rhombohedral IrPtCu$_2$ [R-3m] by DFT (r2SCAN) -> ⟨q$_{Bader}$⟩(Ir) -0.30 e, ⟨q$_{Bader}$⟩(Pt) -0.34 e, ⟨q$_{Bader}$⟩(Cu) 0.32 e
LiGaSnSe4 [I-4] by r²SCAN+rVV10 -> calculated smallest direct gap 2.13 eV, calculated E$_g$ (with SOC) 1.99 eV
YPtZn3 [P21/m] by DFT (r2SCAN) -> calculated bandgap 0.00 eV
hexagonal Pd$_6$AlSn$_2$ [P-62m] by DFT (r2SCAN) -> single-crystal elastic constant C11 216 GPa, single-crystal elastic constant C12 128 GPa, single-crystal elastic constant C13 139 GPa, single-crystal elastic constant C33 134 GPa, single-crystal elastic constant C44 62.1 GPa
K3Ba2UTe6 [C2/m] by r²SCAN+rVV10 -> calculated smallest direct gap 0.95 eV, calculated E$_g$ (with SOC) 0.90 eV
CsCl-type ZrOs by DFT (r2SCAN) -> modulus of rigidity 110 GPa, modulus of elasticity 283 GPa, Poisson's ratio (μ) 0.28, calculated density 13.3 g/cm^3, modulus of hydrostatic compression 220 GPa, universal anisotropy index (5G_V/G$_R$ + K$_V$/K$_R$ − 6) 0.13
tetragonal Ba$_2$In$_3$Al$_4$Sn [P-4m2] by DFT (r2SCAN) -> electric field gradient V$_{zz}$ at Ba 2.84 ×10²¹ V/m², η$_Q$(Ba) 0.36, modulus of the barium nuclear quadrupole coupling e²Qq/h 16.2 MHz, highest pure quadrupole resonance frequency of barium 8.27 MHz, electric field gradient V$_{zz}$ at Sn -14.5 ×10²¹ V/m², η$_Q$(Sn) 0.00
Co(IO3)2·4H2O [P21/c] by r²SCAN+rVV10 shifted to the HSE06 gap -> photon energy at which the direct absorption coefficient reaches 1 μm⁻¹ 4.83 eV, calculated offset of the absorption onset above the band gap 0.64 eV, photon energy at which the direct absorption coefficient reaches 10 μm⁻¹ 6.04 eV, direct contribution to the absorption coefficient at 589 nm 0.00 per μm, theoretical maximum power conversion efficiency of a 0.5 μm thick solar cell from direct absorption 0.0 %